DFT results

Q: What does rev-vdW-DF2 give for Ti(NH)I$_{2}$ on N/Ti-terminated TiN(100)?
A: The internal N-H bond length of the adsorbate is 1.02 Å.